According to r2SCAN-D4/SMD//B3LYP-D4, the aqueous cleavage of the Sn-O bond of Sn(OH)3-OSn(OH)3 (a cluster model of SnO2) by HF2⁻ with NH4⁺ (3 further explicit waters, etchant at 1 mol/L, its parts already together, a path on which the metal first binds the new group) (remark: this method missed its lab check; the change with temperature is unreliable; the metal has fewer neighbors than in many solids, so may react far more easily than its film; the metal may hold too few waters; ωB97M-V's barriers on metals are below measured ones; forms with a further bridge, which can be much lower, were left out) has a log10 of the Eyring rate per bond in s⁻¹ (80 °C, 1 mol/L of preassociated etchant) of 5.4. At the r2SCAN meta-GGA level, a Zn atom (bonded to 5 O; to 4 O without the defect; 3.31 Å from the defect) at an O vacancy (charge +2; the missing O was bonded to 1 In and 3 Zn; nearest metals Zn at 2.0 Å, Zn at 2.2 Å, In at 2.4 Å, Zn at 2.7 Å and Zn at 3.3 Å) in indium zinc oxide (amorphous, 1 In per 2 Zn) (remark: not checked against measurements; a learned potential made the glass; includes a lasting rearrangement of the glass; without the cell's charged background, about 0.2 eV higher per unit of positive charge; with the core hole its sign may differ) shows an initial-state Zn 1s binding-energy shift (relative to its element's mean in the defect-free film) of -0.32 eV and an initial-state Zn 1s binding-energy shift (relative to the same atom without the defect) of -0.17 eV. According to HSE06 on r2SCAN+rVV10 geometries, Al0.83Sc0.17N in the NaCl (B1) structure containing 2.08% lanthanum on the metal sites (fully relaxed Al39Sc8LaN48 supercell, one special quasi-random structure) (remark: not checked against measurements) has a highest filled level relative to the wurtzite phase's (aligned at the anions) of 1.32 eV and a lowest empty level relative to the wurtzite phase's (aligned at the anions) of -0.59 eV. At the ωB97M-V/SMD//B3LYP-D4 level, the first intermediate in the aqueous cleavage of the Si-Si bond of SiF-Si at a corner of a ten-atom cage cut from silicon and capped with H, as on a (111) face (a cluster model of silicon) by F⁻ (3 further explicit waters, etchant at 1 mol/L, associative path; at this point: adduct) shows a Si-Si Wiberg bond order (bond to the leaving group) of 0.92, an intrinsic atomic orbital charge on the central Si of 0.83 e and an intrinsic atomic orbital charge on the leaving Si of 0.16 e. According to rev-vdW-DF2, the surface reaction HN(CH3)2_ads → CH3NHCH2_ads + H_ads on single-crystal Ru(0001) (remark: this method missed its lab check) has an activation barrier from the adsorbed reactant of 0.64 eV and an energy of the transition state relative to the gas-phase reactant of -0.78 eV. According to B2GP-PLYP-D3(BJ)//ωB97X-D3(BJ), gaseous CBr2 (name: dibromomethylene) (remark: not checked against measurements) has a vertical electron affinity of 1.57 eV, an adiabatic electron affinity of 1.95 eV and an anion vertical detachment energy of 2.24 eV. At the ωB97X-D3(BJ) level, gaseous Rh(OMe)2⁺ (singlet, rearranged, cation of: dimethoxorhodium) shows a shortest Rh-O distance of 2.005 Å. At the r2SCAN+rVV10 level, Ta,N-codoped monoclinic HfO2 (P21/c) with Ta on 12.5% of cation sites and N on 6.25% of anion sites (fully relaxed Hf28Ta4O60N4 supercell, one special quasi-random structure) (remark: not checked against measurements) shows a theoretical band gap (counting any defect levels) of 3.66 eV. According to r2SCAN+rVV10, the removal of one surface atom as Al(g) on I-covered Al(111) at a coverage of 3.6 I atoms/nm², starting from the clean surface (cell area 0.83 nm²) (remark: not checked against measurements; an upper bound) has a removal energy (at the easiest site found, with any ligands taken from the surface) of 4.06 eV. At the HSE06-D3(BJ)//r2SCAN+rVV10 level, the reaction N-H* + Ru(EtCp)(dmpd) → N-Ru(dmpd)* + EtCpH (Ru(EtCp)(dmpd) = (2,4-dimethylpentadienyl)(ethylcyclopentadienyl)ruthenium) at a full inhibitor layer of acetic acid (bound by AcOH + NH2* → C2H3O2* + NH3; 4.3 per nm²) on amorphous Si3N4 with surface densities of 4.3 NH2 and 4.3 NH per nm² (supercell area of 1.16 nm²) (remark: not checked against measurements; its edge-sharing tetrahedra may be unusually reactive; one patch of a glass that a learned potential made; the slab has a lower form) shows a reaction energy (from the separated reactants to the separated products) of 2.31 eV. At the LAK on r2SCAN geometries level, an O atom (bonded to 1 In and 3 Ga at 1.87 to 2.56 Å) in amorphous In-Ga-Zn oxide (In:Ga:Zn = 1:4:1) (defect-free, quenched sample 1) (remark: such values missed their lab check; a learned potential made the glass) shows a quadrupole coupling C_Q of ¹⁷O of -2.05 MHz. According to r2SCAN ΔSCF on r2SCAN+rVV10 geometries, a Sb atom (bonded to 3 N) of gaseous tris(dimethylamido)antimony (Sb(NMe2)3) (isolated gas-phase molecule) (remark: its lab check passed, but lacked some of these elements) has a core-level Sb 3d5/2 binding-energy shift (relative to Sb bonded to 3 H in gaseous SbH3) of -0.85 eV, an initial-state part of the Sb 3d5/2 shift (relative to Sb bonded to 3 H in gaseous SbH3) of -0.10 eV and a final-state (screening) part of the Sb 3d5/2 shift (relative to Sb bonded to 3 H in gaseous SbH3) of -0.75 eV. At the r2SCAN + Boltzmann transport level, Ta3B2 [P4/mbm] (remark: this method missed its lab check) shows a phonon-limited resistivity at 673 K (along a) of 28.1 μΩ cm, a phonon-limited resistivity at 673 K (along c) of 16.7 μΩ cm and a phonon-limited resistivity at 673 K (averaged over directions) of 22.9 μΩ cm. At the RPBE-D3//r2SCAN+rVV10 level, AlMe3 adsorbed on amorphous SiO2 with 4.1 F per nm² (adsorbed without dissociation, 0.69/nm²) (remark: not checked against measurements; one small patch, and a learned potential made the glass; counts from the monomer, though the vapour can be largely dimers; the surface is metastable, as it has a lower form; at best metastable, as a reacted form is lower in r2SCAN+rVV10) shows an adsorption energy (negative if bound) of -0.43 eV. At the r2SCAN+rVV10//rev-vdW-DF2 level, the splitting of adsorbed BH2N(C(CH3)(NCH3))(CH3) into surface-bound BH2 and N,N'-dimethylacetamidinate fragments on the (111) face of rhodium (Me-amd: N,N'-dimethylacetamidinate) (remark: the same calculation in rev-vdW-DF2 missed its lab check; the slab's lower magnetic state isn't used) shows an activation barrier from the adsorbed reactant of 0.86 eV and an energy of the transition state relative to the gas-phase reactant of -2.55 eV. According to r2SCAN+rVV10//rev-vdW-DF2, the reaction 1.321 TaSi2(s) + TaI5(g) → 0.4643 Ta5Si3(s) + 5/4 SiI4(g) (remark: this method missed its lab check, putting depositions too far uphill) has an electronic reaction energy of -0.28 eV, a reaction free energy with each gas at 1 bar (200 °C) of -0.45 eV, a reaction free energy with each gas at 1 bar (300 °C) of -0.48 eV and a reaction free energy with each gas at 1 bar (400 °C) of -0.52 eV. At the PBE0-D3(BJ) level, gaseous SiH3(nBu) shows a Si-H distance (centre to ligand) of 1.489 Å, a Si-C distance (centre to ligand) of 1.875 Å, an intrinsic atomic orbital charge on the central Si of 0.64 e and a Bader charge on the central Si of 2.71 e. According to r2SCAN meta-GGA, a Zn atom (bonded to 4 O; 2.29 Å from the defect) at an O vacancy (charge +2; the missing O was bonded to 1 Ga and 3 Zn; nearest metals Ga at 2.1 Å, Zn at 2.2 Å, Zn at 2.3 Å, Zn at 2.7 Å and Zn at 3.2 Å) in a-In–Ga–Zn–O with cation ratio In:Ga:Zn = 2:1:2 (remark: such values missed their lab check; a learned potential made the glass; includes a lasting rearrangement of the glass) has a quadrupole coupling C_Q of ⁶⁷Zn of 15.8 MHz and a field-gradient asymmetry η of 0.62. According to scalar-relativistic Hartree-Fock, an isolated pair of neutral As and Tc atoms (lowest electronic state found, head-on collision, by centre-of-mass energy) (remark: not checked against measurements) has a distance of closest approach (at 1 eV) of 2.083 Å, a distance of closest approach (at 3 eV) of 1.908 Å, a distance of closest approach (at 10 eV) of 1.654 Å, a distance of closest approach (at 30 eV) of 1.403 Å, a distance of closest approach (at 100 eV) of 1.122 Å and a distance of closest approach (at 300 eV) of 0.866 Å. At the B2GP-PLYP-D3(BJ)//ωB97X-D3(BJ) level, the ionizing collision of an electron with a free RuF3 molecule producing RuF2 + F⁺ + 2e (remark: not checked against measurements) shows a thermochemical threshold energy at 0 K of 20.48 eV. At the HSE06 on r2SCAN geometries level, the coherent (111) twin boundary in cubic C (carbon) [Fd-3m] (normal strain of +3% across the plane (positive = tensile), σ⊥ held at the resulting value and its work included, one per 36 Å in a periodic cell) (remark: not checked against measurements) shows a theoretical band gap without the fault of 5.176 eV. According to r2SCAN+rVV10, the perovskite modification of CdTiO3 (stress-free, space group Pna21) (remark: not checked against measurements) has an effective coordination number of Ti of 5.8, a largest displacement of Ti from its ideal site of 0.08 Å and a largest displacement of O from its ideal site of 0.55 Å. At the r2SCAN+rVV10 level, a surface Zn atom (bonded to 3 O, and to N of the adsorbate; 1.6 Å below the adsorbate-free surface's top heavy atom) beside reacted Ti(NMe2)4 (split into C6H18N3Ti (on O and Zn) and C2H6N (on Ga)) on bare amorphous InGaZnO4 (coverage 0.86 per nm²) (remark: one small patch, and a learned potential made the glass; other products may be lower) shows a shortest bond length Zn-O of 1.93 Å, a longest bond length Zn-O of 2.02 Å and a bond length Zn-N (to the adsorbate) of 2.07 Å. At the r2SCAN-D4//ωB97X-D3(BJ) level, gaseous Ni(CO)2(PF3) (name: dicarbonyl(trifluorophosphine)nickel) (remark: not checked against measurements) shows a vertical electron affinity of 1.30 eV, an adiabatic electron affinity of 1.65 eV and an anion vertical detachment energy of 1.79 eV.